{"formula": "B2 VRu", "case": "Zn_V, 1 in 16", "xc": "optB88-vdW", "density of states within about 0.4 eV of the Fermi level [states/eV per atom]": 1.377}